First-principles data

- PtNiGe₂(100) [Pmn2₁, No. 31], slab thickness = 3.6 Å: DFT (PBEsol) ⟨dNN⟩ 2.459 Å, slab thickness between the outermost nuclei 2.796 Å, smallest interatomic separation 2.459 Å
- α-quartz SiO2 [P3221], (0001) surface, 7.3 Å film: HSE06@PBE calculated energy gap 5.54 eV; vs experiment: bulk SiO2 (α-quartz, P3121): band gap 8.9 eV
- alpha-MoSi₂: DFT (PBE) length of lattice vector a 3.215 Å, lattice constant c 7.870 Å, ρ 6.209 g/cm³, ⟨dNN⟩ 2.603 Å, smallest interatomic separation 2.596 Å; vs experiment: a = 3.19, c = 7.83 Å (C11b), density 6.24 g/cm³ (tetragonal, X-ray density)
- Y₂PCl₃ [P4/mmm, No. 123], Si on the P site, 1/4 substitution: DFT-LDA (remark: doubtful: it includes the strain energy of another functional's geometry) ΔE_sub 1.91 eV
- Al₂B₃P₅(010) [Cm, No. 8], slab thickness = 5.1 Å: HSE06@PBE electron affinity 4.73 eV
- Pb2ZrTiO6 [Amm2], (010) surface, 8.0 Å film: DFT-LDA E_vac − E_VBM 5.73 eV
- HgZnTe₂(11-20) [R3m, No. 160], slab thickness = 4.4 Å: DFT-LDA E_vac − E_VBM 5.35 eV
- baddeleyite-type HfO₂(010), slab thickness = 7.7 Å: DFT (PBE) electron affinity 1.64 eV; vs experiment: HfO2 (phase not stated): electron affinity 2.7 eV
- FeCoPtNi [Pmmm]: DFT (PBEsol) length of lattice vector a 3.588 Å, b-axis length 3.610 Å, lattice constant c 3.687 Å
- In2AlSb3 [I-4m2], (100) surface, 9.1 Å film: DFT (PBEsol) calculated energy gap 0.69 eV
- SnCuO₂ [P4mm, No. 99], 2D sheet, 2-layer stack: rVV10 (remark: doubtful) mean interlayer spacing ⟨d⟩ 4.416 Å
- 1T-TiSe₂, 2D sheet, 3-layer stack: vdW-DF density of states within about 0.2 eV of the Fermi energy 0.258 states/eV per atom